First-principles data

An ordered alloy with As substituting for 1 of 8 P atoms in InP (indium(III) phosphide) (#216) (neutral In8P7As supercell, space group F-43m, (111)[11-2] shear, all other stress components relaxed) was studied in HSE06 on r²SCAN geometries (remark: on a coarse k-mesh that may miss the band edges), where its band gap (from the highest filled to the lowest empty level, so zero if the guest adds carriers, at r2SCAN's highest stress) equals 0.02 eV. gaseous RuBr3 (name: ruthenium tribromide) was studied in G0W0@ωB97X-D3(BJ)//ωB97X-D3(BJ) (remark: not checked against measurements), where its binding energy of occupied level 7 (counted from the highest, with levels of like energy grouped) equals 10.8 eV, its binding energy of occupied level 8 (counted from the highest, with levels of like energy grouped) equals 11.2 eV, its binding energy of occupied level 9 (counted from the highest, with levels of like energy grouped) equals 11.5 eV, its binding energy of occupied level 10 (counted from the highest, with levels of like energy grouped) equals 11.6 eV, its binding energy of occupied level 11 (counted from the highest, with levels of like energy grouped) equals 11.7 eV and its binding energy of occupied level 12 (counted from the highest, with levels of like energy grouped) equals 12.0 eV. Within r²SCAN, an O atom (bonded to 1 In and 2 Ga; 2.82 Å from the defect) at an O vacancy holding two H (charge +2; as one H on metal and a hydroxyl; the missing O was bonded to 2 Ga; nearest metals Ga at 1.8 Å, Ga at 2.0 Å, Ga at 2.7 Å, In at 3.3 Å and In at 3.5 Å) in a-InGaO (In:Ga = 1:2) (remark: such values missed their lab check; a learned potential made the glass) is found to have a quadrupole coupling C_Q of ¹⁷O of 4.56 MHz and a field-gradient asymmetry η of 0.62. Within PBEsol on rescaled r²SCAN geometries (VASP), Ru substituting for Al at the (111) coherent twin boundary in cubic Al3Sc (scandium trialuminide) (#221) (reflection twin, referenced to its site in the bulk) (remark: not checked against measurements) is found to have a site energy (0.0 Å from the fault's middle, beside 8 Al and 4 Sc) of -0.204 eV and a site energy (2.3 Å from the fault's middle, beside 8 Al and 4 Sc) of 0.043 eV. Vacancy-mediated Sn diffusion in hexagonal Ti2AlC (#194) (substituting for Al, as a complex with a vacant Al site) was studied in RPBE on r²SCAN geometries (remark: the same calculation in r2SCAN missed its lab check; diffusion in real samples may be far faster), where its activation energy of diffusion with equilibrium vacancies (against bulk Al) equals 3.44 eV. Within r²SCAN+rVV10, polar orthorhombic (Pca21) HfO2 with Y on 6.25% of the cation sites and compensating vacancies on 1.56% of the O sites ((111) film at -2% biaxial strain, one quasi-random Hf30Y2O63 cell, uniform polarization reversal with oxygen crossing the cation planes, through Pbcm) (remark: not checked against measurements) is found to have a switching barrier of 150.7 meV per formula unit, an energy of the reversed state relative to the start, with the dopants left in place of 8.6 meV per formula unit, a spontaneous polarization (half the charge switched along c) of 66.2 μC/cm² and a spontaneous polarization (normal to the film) of 39.4 μC/cm². A Cl atom (bonded to B) of intact adsorbed BCl3 on clean c-TaN(100) with a distorted structure (coverage 0.65 × 10¹⁴ cm⁻²) was studied in r²SCAN ΔSCF on r²SCAN+rVV10 geometries (remark: its lab check passed, but had no case like this; the thin slab distorts; the surface is metastable, as it has a lower form; the slab is probably too thin, so it may be 0.4 eV off; a bond of the surface opens), where its core-level Cl 2p3/2 binding energy (from the Fermi level, calibrated to one measured line) equals 200.38 eV. An O atom (of a hydroxyl; neighbours Zn at 2.03 Å (which has 5 O), Zn at 2.19 Å (4 O), In at 2.28 Å (6 O); H at 0.982 Å; 0.98 Å from the defect) at an O vacancy holding two H (charge +2; as one H on metal and a hydroxyl; the missing O was bonded to 2 Ga and 1 Zn; nearest metals Ga at 1.8 Å, Ga at 1.9 Å, Zn at 2.6 Å, Zn at 3.2 Å and Ga at 3.4 Å) in amorphous In-Ga-Zn-O (In:Ga:Zn = 1:3:6) was studied in r²SCAN (remark: such values missed their lab check; a learned potential made the glass), where its quadrupole coupling C_Q of ¹⁷O equals -5.03 MHz and its field-gradient asymmetry η equals 0.58. The Cl_O-O_i associate in alpha-aluminum oxide (charge 0, spin 1/2, about C1 symmetry, nucleus: Al with 7 O at 1.86 to 2.17 Å, 1.86 Å from the atom with the most spin) was studied in HSE (remark: this charge is never the stable one; the isotropic part lacks core polarization), where its principal ²⁷Al hyperfine value (smallest in size) equals -31.2 MHz, its principal ²⁷Al hyperfine value (middle in size) equals -32.8 MHz and its principal ²⁷Al hyperfine value (largest in size) equals -34.4 MHz. a single Bi adatom at a B step (with a triangular microfacet) of Ag(111) was studied in transition-state theory on RPBE with r²SCAN+rVV10's prefactor (remark: the same calculation in r2SCAN+rVV10 missed its lab check on barriers; the prefactor is assumed, and may be tenfold off; only a scale, as the barrier is under 3 kT), where its rate per path of descending the step by exchange (25 °C) equals 8.8e+11 s⁻¹, its rate per path of descending the step by exchange (100 °C) equals 9.4e+11 s⁻¹, its rate per path of descending the step by exchange (250 °C) equals 1e+12 s⁻¹ and its rate per path of descending the step by exchange (400 °C) equals 1.1e+12 s⁻¹. Within r²SCAN ΔSCF, an In atom (neighbours O at 2.07, 2.12, 2.16, 2.27, 2.27 and 2.30 Å; nearest metal In at 3.09 Å; 2.69 Å from the defect) at interstitial H (charge +1; as a hydroxyl; nearest metals In at 2.4 Å, In at 2.4 Å, In at 2.5 Å, In at 2.7 Å and In at 3.5 Å) in In2O3 with an amorphous structure (remark: not checked against measurements; a learned potential made the glass; the structure isn't a minimum in HSE06; without the cell's charged background, about 0.2 eV higher per unit of positive charge) is found to have a core-level In 3d binding-energy shift (relative to its element's mean in the defect-free film) of 0.14 eV. the reaction Si3H8* → SiH3SiH2SiH2* + H* on Si-terminated C54-TiSi2(111) precovered with 3.7 N(CH3)2 per nm² (1.36 nm² cell) was studied in rev-vdW-DF2 (remark: this method missed its lab check on clean surfaces' barriers; the layer rearranges into a higher form than its reference, and a lower one may exist; an adsorbed state may be short-lived; the surface itself rearranges), where its reverse activation barrier from the separately adsorbed products equals 1.01 eV. P diffusion along the (11-23)[1-100] symmetric tilt grain boundary in hcp Ru was studied in RPBE (remark: the same calculation in r2SCAN missed its lab check), where its segregation energy from its most stable site in bulk Ru (negative if bound) equals -1.60 eV. Within RPBE on rescaled PBEsol geometries, the surface step with line direction [001] on the (110) plane of WSi2 (tungsten disilicide) (C11b, (1×1), step height one layer) (remark: not checked against measurements; fitted to a few narrow terraces) is found to have a step-step repulsion coefficient A (in an energy per length of A/w² for terraces of width w) of 800 meV Å. Within r²SCAN+rVV10, the etch step (*Si)3SiCl + H(g) → (*Si)2SiHCl + *Si• (H• breaking the Si-Si back bond) on Si(111) whose top-layer Si atoms each carry one Cl (1.15 nm² surface cell) (remark: not checked against measurements) is found to have an adsorption energy before reaction (negative if bound) of -0.05 eV and a reaction energy (from the separated reactants to the product) of -0.58 eV. Within r²SCAN, an O atom (bonded to 3 In and 1 Ga; to 3 In without the defect; 3.28 Å from the defect) at an O vacancy holding two H (charge +2; as one H on metal and a hydroxyl; the missing O was bonded to 1 In and 2 Ga; nearest metals Ga at 1.8 Å, Ga at 2.0 Å, In at 2.6 Å, In at 3.3 Å and In at 3.3 Å) in a-InGaO (In:Ga = 2:1) (remark: such values missed their lab check; a learned potential made the glass; includes a lasting rearrangement of the glass) is found to have a quadrupole coupling C_Q of ¹⁷O of 3.11 MHz and a field-gradient asymmetry η of 0.80. Within ωB97X-D3(BJ), the formation of RhH2(CH3O)(CO)3 from RhH(CO)3 and CH3OH by gas-phase oxidative addition is found to have a Hirshfeld charge on the Rh in the product of 0.30 e. Within HSE, a Si dangling bond (backed by three C) with added S near the interface of nitrided SiO2 on the polar faces of 4H-SiC (depth 0.7 Å into 4H-SiC measured from interface 1, the (0001) Si face of 4H-SiC facing nitrided SiO2) (remark: one site in one model; its depth differs with its charge; this method missed its lab check) is found to have an isotropic S-33 hyperfine coupling of the atom with the most spin (charge state 0) of 10.9 MHz. Within PBE0-D3(BJ)/SMD//B3LYP-D4, NH3-assisted water attack on B(OH)F–OSi(OH)3 with B–O bond rupture in the aqueous phase (molecular model of borosilicate glass) (3 additional explicit water molecules, 1 M etchant, associative mechanism) (remark: this method missed its lab check; in ωB97M-V/SMD it lies below a neighboring minimum, so is no barrier from that side) is found to have a Gibbs energy of the second transition state relative to the separated reactants (H transfer, 25 °C) of -9.2 kJ/mol. Within ωB97M-V//ωB97X-D3(BJ), the gas-phase dissociation HfCl(NMe2)2⁺ → HfCl(NMe2) + NMe2⁺ (rearranged) (remark: not checked against measurements; the spin-orbit correction may lower a closed shell slightly too much) is found to have a dissociation energy at 0 K of 3.58 eV. Within r²SCAN+rVV10, a gain peak (mostly the symmetric C-H stretch of CH3 bonded to C) in the infrared difference spectrum (after less before, reacting groups only, field normal to the surface, 20 cm-1 line width) of the step ZnEt2 → ZnEt* + Et* on bare Rh(111) surface (cell area 1.0 nm²) (remark: such values missed their lab check in r2SCAN+rVV10; the product may have lower forms) is found to have a harmonic wavenumber of 2901 cm-1. Within HSE06 ΔSCF on r²SCAN+rVV10 geometries, a C atom (in a molecule with no bond to the surface; bonded to 3 H and O; one of 3 alike) of intact adsorbed Si(nPr)(OMe)3 on am-SiO2 with a surface OH concentration of 4.1 per nm² (coverage 0.69 × 10¹⁴ cm⁻²) (remark: not checked against measurements; one small patch, and a learned potential made the glass; the surface is metastable, as it has a lower form) is found to have a core-level C 1s binding-energy shift (relative to C bonded to 3 H and O in gaseous Si(nPr)(OMe)3, a mean over 3 such atoms) of -0.04 eV. Within r²SCAN, an O atom (bonded to 1 Ga and 3 Zn; 3.63 Å from the defect) at interstitial H (charge +1; as a hydroxyl; nearest metals Ga at 2.3 Å, Ga at 2.3 Å, Zn at 2.4 Å, Ga at 2.7 Å and Zn at 3.0 Å) in amorphous Ga-Zn oxide (Ga:Zn = 1:1) (remark: such values missed their lab check; a learned potential made the glass; includes a lasting rearrangement of the glass) is found to have a quadrupole coupling C_Q of ¹⁷O of -1.91 MHz and a field-gradient asymmetry η of 0.07. Within LAK on r²SCAN geometries, an O atom (bonded to 3 In and 1 Zn; 3.61 Å from the defect) at an O vacancy holding two H (charge 0; as two H on metals; the missing O was bonded to 1 In and 2 Zn; nearest metals Zn at 2.0 Å, In at 2.1 Å, Zn at 2.3 Å, In at 3.4 Å and In at 3.4 Å) in a-InZnO (In:Zn = 2:1) (remark: such values missed their lab check; a learned potential made the glass; the sign means little, as η is near 1) is found to have a quadrupole coupling C_Q of ¹⁷O of -0.41 MHz. Within rev-vdW-DF2, an ordered monolayer of the phosphonic acid C6H6F9O3P (R-PO(OH)2 → RPO3H* + H*, R = 1H,1H,2H,2H-perfluorohexyl, H* on a surface anion) on clean rutile TiO2(110) slab (Γ = 2.61 molecules nm⁻², 1/cell) (remark: this kind of calculation missed its lab check; sensitive to the slab's thickness; such changes were mostly too negative) is found to have a change in work function on coating (the step in the vacuum level, with no band bending) of 0.21 eV. Within ωB97M-V//ωB97X-D3(BJ), the gas-phase dissociation CoCp(C2Me2) → Co(C2Me2) + Cp (C2Me2: 2-butyne) (remark: not checked against measurements; a ground state's spin is unsure) is found to have a bond dissociation energy at 0 K of 4.14 eV. Within transition-state theory on r²SCAN+rVV10, one Ag atom adsorbed on the Al(111) slab with an applied equibiaxial tensile strain of 1.5% (remark: not checked against measurements) is found to have a rate per path of hopping in the easiest direction (25 °C) of 6.6e+10 s⁻¹. the reaction NiH(tmeda)Cl* → Ni(tmeda)Cl* + H* on Al-terminated NiAl(100) (tmeda: tetramethylethylenediamine) was studied in r²SCAN+rVV10//rev-vdW-DF2 (remark: this method puts whole depositions too far uphill), where its reaction energy (each species adsorbed separately) equals 0.21 eV. Within r²SCAN on r²SCAN+rVV10 geometries, a free-standing (110) film of 6 cation layers cut from rutile (P42/mnm) TiO2 (2×1 cell, bare, doped with 1 Mg for Ti and 1 O vacancy per 38 Å² cell, dopants in the outermost cation layer) (remark: not checked against measurements) is found to have a solution energy (taking up rock-salt MgO and giving off rutile TiO2) of 1.120 eV per Mg and a change on doping in the vacuum-level step (face near the dopants minus far face) of -0.57 eV. Ni on Ga's site in beta-Ga2O3 (C2/m) (octahedral Ga site, charge -1, 2 unpaired electrons) was studied in PBEsol (partly with r²SCAN force constants) + T-matrix (remark: not checked against measurements; the defect's scattering is probably a little low; a charged defect's resonance can depend on the cell's size; leaves out scattering by the defect's spin or reorientation), where its lowest resonant phonon-scattering frequency (sharp or broad, from the scattering phase shifts) equals 4.9 THz. The Ca_Ga-Mn_Ga associate in GaN (gallium(III) nitride) (charge -1, spin 2, about Cs symmetry, nucleus: Ga with 4 N at 1.91 to 1.97 Å, 3.22 Å from the atom with the most spin, mean of 2 alike) was studied in r²SCAN on HSE06 geometries (remark: the sign means little, as η is near 1), where its quadrupole coupling eQVzz/h of ⁶⁹Ga equals 9.86 MHz. An In atom (bonded to 5 O; 2.83 Å from the defect) at interstitial H (charge +1; as a hydroxyl; nearest metals In at 2.6 Å, In at 2.6 Å, In at 2.6 Å, Ga at 2.7 Å and In at 2.8 Å) in amorphous In-Ga-Zn oxide (In:Ga:Zn = 3:1:1) was studied in LAK on r²SCAN geometries (remark: such values missed their lab check, which had only other elements; a learned potential made the glass; includes a lasting rearrangement of the glass), where its quadrupole coupling C_Q of ¹¹⁵In equals -248 MHz.